Computed values

formula, case, theory, remark, result
adlayer of acac on Al/Cu-terminated η2-CuAl(001) (axes b < c < a), "1.23 nm² cell, acac: acetylacetonate", optB88-vdW//rev-vdW-DF2, not checked against measurements, "adlayer formation energy per adsorbate at 0.8 nm⁻², from CH4(g), H2O(g) and H2(g) 2.60 eV; adlayer formation energy per adsorbate at 1.6 nm⁻², from CH4(g), H2O(g) and H2(g) 2.58 eV; adlayer formation energy per adsorbate at 2.4 nm⁻², from CH4(g), H2O(g) and H2(g) 2.56 eV; adlayer formation energy per adsorbate at 3.2 nm⁻², from CH4(g), H2O(g) and H2(g) 2.71 eV; adlayer formation energy per adsorbate at 4.1 nm⁻², from CH4(g), H2O(g) and H2(g) 3.08 eV"
an adlayer of CH on Al-terminated NiAl(100), 1.0 nm² cell, r²SCAN+rVV10//rev-vdW-DF2, not checked against measurements; lies above a mixture of thinner and denser layers in rev-vdW-DF2, "average formation energy per adsorbed species at 6.0 per square nanometre, relative to CH4 and H2 in the gas phase 1.19 eV"
CN adsorbed on Al/Ru-terminated RuAl(110), A = 1.01 nm², r²SCAN+rVV10//rev-vdW-DF2, not checked against measurements; the slab's lower magnetic state isn't used, "adlayer formation energy per adsorbate at 10.9 nm⁻², from CH4(g), NH3(g) and H2(g) 2.75 eV; adlayer formation energy per adsorbate at 11.8 nm⁻², from CH4(g), NH3(g) and H2(g) 2.95 eV"
Cl-covered Rh(100) surface (atomic Cl adlayer), A = 1.16 nm², optB88-vdW//rev-vdW-DF2, lies above a mixture of thinner and denser layers in rev-vdW-DF2, "average formation energy per adsorbate at a coverage of 11.2 nm⁻², relative to gas-phase Cl2 -1.51 eV"